| crystal | case | theory | remark | net Ru growth per cycle (300 °C) [atoms/nm²] |
|---|---|---|---|---|
| thermal (plasma-free) ALD of Ru on Ru(0001), Ru(tmm)(CO)3 + HCOOH chemistry | doses: 10 Pa for 2 s then 100 Pa for 10 s, with 5 s purges, tmm: trimethylenemethane | a mean-field microkinetic model on optB88-vdW//rev-vdW-DF2 (worse than guessing on published processes) | this model missed its lab check; the model has no sink for the precursor's carbon, so any that stays limits growth; self-limited growth, with solid C favoured | 1.8 |